Calculated properties

## CoGe2 in Cmce, -1.5% biaxial strain in the (001) plane
PET-OMat-S (machine-learned potential) results
lowest optical phonon at the zone centre (negative if imaginary): 110.8 cm⁻¹

## Mg3Cu3Ge in R-3m
HSE results
lowest optical phonon at the zone centre (negative if imaginary): -45.34 cm⁻¹

## L21 Co2FeAl, -3.6% uniaxial strain along [001]
r²SCAN results
lowest optical phonon at the zone centre (negative if imaginary): 254.8 cm⁻¹

## Au2CuSn in R3m, -1.5% biaxial strain in the (10-10) plane
r²SCAN results
lowest optical phonon at the zone centre (negative if imaginary): 62.38 cm⁻¹

## Hf2TiTe6 in P-3m1, -1% biaxial strain in the (0001) plane
r2SCAN+D3(BJ) results
lowest optical phonon at the zone centre (negative if imaginary): 18.64 cm⁻¹

## PdPtSn2S8 in P-1
HSE06+D3(BJ) results
lowest optical phonon at the zone centre (negative if imaginary): 78.17 cm⁻¹

## BaNi2Cd in R-3m
r²SCAN results
lowest optical phonon at the zone centre (negative if imaginary): 47.69 cm⁻¹

## delta-Al3Ni2 in P-3m1, -3% uniaxial strain along [11-20], other dimensions held
HISS results
lowest optical phonon at the zone centre (negative if imaginary): 220.1 cm⁻¹

## Zr2OS in P6_3/mmc
GGA-PBEsol results
lowest optical phonon at the zone centre (negative if imaginary): 97.29 cm⁻¹
resistivity from phonons at 300 K (in the basal plane): 90.73 μΩ cm
resistivity from phonons at 300 K (along c): 45.83 μΩ cm
electron-phonon coupling constant λ: 0.619
electrons' mean free path at 300 K: 3.553 nm

## Na3ClBr2 in P-3m1
GGA-PBEsol results
lowest optical phonon at the zone centre (negative if imaginary): 63.21 cm⁻¹
mean electronic relative permittivity: 2.824
long-wavelength refractive index (mean over directions): 1.681
birefringence (extraordinary less ordinary index): -0.005

## Hg4S3Te in Amm2
Stillinger-Weber (force field) results
lowest optical phonon at the zone centre (negative if imaginary): 45.47 cm⁻¹

## RbAg2CuS2 in I4/mmm, on the lattice of RbNa2CuS2
optB88-vdW results
lowest optical phonon at the zone centre (negative if imaginary): -49.81 cm⁻¹

## Li2HgSiTe4 in I-42m
PET-OMat-S (machine-learned potential) results
lowest optical phonon at the zone centre (negative if imaginary): 35.12 cm⁻¹

## α-PbO2-type GeO2 in Pbcn, +5.4% shear strain between [001] and [010]
rigid-ion Morse (force field) results
lowest optical phonon at the zone centre (negative if imaginary): 166.9 cm⁻¹

## RbH in P63/mmc
AM05 results
lowest optical phonon at the zone centre (negative if imaginary): 50.71 cm⁻¹
mean electronic relative permittivity: 2.880
long-wavelength refractive index (mean over directions): 1.697
birefringence (extraordinary less ordinary index): 0.027

## Cu4S3O in I-42m
HSE results
lowest optical phonon at the zone centre (negative if imaginary): 103.2 cm⁻¹

## Lu2AgSn in Fm-3m
GGA-PBEsol results
lowest optical phonon at the zone centre (negative if imaginary): 75.59 cm⁻¹

## Ba2CuZn in R3m
HSE results
lowest optical phonon at the zone centre (negative if imaginary): 37.21 cm⁻¹

## In2BiSe in R-3m, on the lattice of In2BiTe
r²SCAN results
lowest optical phonon at the zone centre (negative if imaginary): 14.43 cm⁻¹

## ottemannite Sn2S3 in Pnma, -0.5% biaxial strain in the (001) plane
rVV10 results
lowest optical phonon at the zone centre (negative if imaginary): 30.83 cm⁻¹

## ZrS2 in P6_3mc, +3% uniaxial strain along [11-20]
DFT-LDA results
lowest optical phonon at the zone centre (negative if imaginary): 21.91 cm⁻¹

## InGaSTe2 in Cc, -1% biaxial strain in the (001) plane
r²SCAN results
lowest optical phonon at the zone centre (negative if imaginary): 40.14 cm⁻¹
mean electronic relative permittivity: 7.385
long-wavelength refractive index (mean over directions): 2.717

## AgAlSe2 in P42/m
r²SCAN results
lowest optical phonon at the zone centre (negative if imaginary): 32.81 cm⁻¹

## PtAu4 in I4/m
DFT-LDA results
lowest optical phonon at the zone centre (negative if imaginary): 96.61 cm⁻¹

## BaPb2MgO in P4/mmm
GGA-PBEsol results
lowest optical phonon at the zone centre (negative if imaginary): -125.2 cm⁻¹

## Heusler HfPd2Sn
GGA-PBEsol results
lowest optical phonon at the zone centre (negative if imaginary): 90.64 cm⁻¹

## AuBiOSe in P4/nmm, on the lattice of AgBiOSe
DFT-LDA results
lowest optical phonon at the zone centre (negative if imaginary): -78.72 cm⁻¹

## I in P2/c
rVV10 results
lowest optical phonon at the zone centre (negative if imaginary): 28.91 cm⁻¹

## Ba2AlAu in Amm2
MACE-MPA-0 (machine-learned potential) results
lowest optical phonon at the zone centre (negative if imaginary): 24.24 cm⁻¹

## NbTi5C6 in P-3m1, +3% uniaxial strain along [0001], other dimensions held
GFN1-xTB (tight binding) results
lowest optical phonon at the zone centre (negative if imaginary): 87.06 cm⁻¹

## TiRuIrAl in F-43m
PET-OMat-S (machine-learned potential) results
lowest optical phonon at the zone centre (negative if imaginary): 202.0 cm⁻¹

## B7NP6 in R3
GGA-PBEsol results
lowest optical phonon at the zone centre (negative if imaginary): 300.4 cm⁻¹
mean electronic relative permittivity: 9.266
long-wavelength refractive index (mean over directions): 3.044
birefringence (extraordinary less ordinary index): 0.013